First-principles data

Within hybrid DFT (HSE06), a nitrogen dopant on an oxygen site complexed with a nitrogen dopant on an oxygen site in argutite (GeO₂) (charge +1, spin 1/2, about C1 symmetry, nucleus: Ge with 5 O at 1.86 to 1.94 Å and 1 N at 1.96 Å, 2.74 Å from the atom with the most spin) (remark: this charge is never the stable one; the isotropic part lacks core polarization) is found to have a smallest-magnitude principal value of the ⁷³Ge hyperfine tensor of -21.5 MHz, a ⁷³Ge principal hyperfine coupling constant of intermediate magnitude of -21.7 MHz and a ⁷³Ge principal hyperfine coupling constant (largest in magnitude) of -25.6 MHz.
A phosphorus substitutional complexed with a monovacancy in Ge-I (at the measured lattice, charge 0, spin 1/2, about Cs symmetry, nucleus: Ge with 4 Ge at 2.45 to 2.46 Å, 4.16 Å from the atom with the most spin) was studied in hybrid DFT (HSE06) (remark: probably depends on the cell's size; sensitive to the k-mesh; rough, as it's sensitive to the k-mesh; the isotropic part lacks core polarization), where its smallest-magnitude principal value of the ⁷³Ge hyperfine tensor equals -4.49 MHz, its ⁷³Ge principal hyperfine coupling constant of intermediate magnitude equals -4.63 MHz and its ⁷³Ge principal hyperfine coupling constant (largest in magnitude) equals -11.1 MHz.
Within hybrid DFT (HSE06), Ge on Y's site next to interstitial H in cubic Y2O3 (Ia-3) (charge +1, spin 1/2, on the Y site with 6 O at a mean 2.28 Å, about C1 symmetry, nucleus: Ge with 3 O at 1.81 to 1.85 Å, part of the defect and with the most spin) (remark: this charge is never the stable one; the isotropic part lacks core polarization) is found to have a smallest-magnitude principal value of the ⁷³Ge hyperfine tensor of -588 MHz, a ⁷³Ge principal hyperfine coupling constant of intermediate magnitude of -589 MHz and a ⁷³Ge principal hyperfine coupling constant (largest in magnitude) of -643 MHz.
Within hybrid DFT (HSE06), a germanium dopant on an aluminum site complexed with a zirconium dopant on an aluminum site in α-Al₂O₃ (R3̄c) (charge +1, spin 1/2, about C3 symmetry, nucleus: Ge with 3 O at 1.82 Å, part of the defect and with the most spin) (remark: this charge is never the stable one; the isotropic part lacks core polarization) is found to have a smallest-magnitude principal value of the ⁷³Ge hyperfine tensor of -959 MHz, a ⁷³Ge principal hyperfine coupling constant of intermediate magnitude of -959 MHz and a ⁷³Ge principal hyperfine coupling constant (largest in magnitude) of -999 MHz.
Ge on Al's site next to Li on Al's site in wurtzite AlN (P63mc) (charge 0, spin 1/2, about Cs symmetry, nucleus: Ge with 4 N at 1.82 to 1.89 Å, part of the defect, 4.93 Å from the atom with the most spin) was studied in hybrid DFT (HSE06) (remark: the isotropic part lacks core polarization), where its smallest-magnitude principal value of the ⁷³Ge hyperfine tensor equals -0.02 MHz, its ⁷³Ge principal hyperfine coupling constant of intermediate magnitude equals -0.05 MHz and its ⁷³Ge principal hyperfine coupling constant (largest in magnitude) equals -0.36 MHz.